First-principles data

Crystal & Case & Functional & Remark & Stable charge state at the a-Si3N4 VBM [e] & Stable charge state at the CBM of amorphous Si3N4 [e] \\
\hline
an N vacancy near the interface of SiO2 on Si3N4 (model 2) & 4.9 Å into the amorphous Si3N4 from interface 2, at a site bonded to 3 Si & r²SCAN & one site in one model; shallow levels aren't counted; its rebonding leaves an atom further out short of a bond & 3 & -3 \\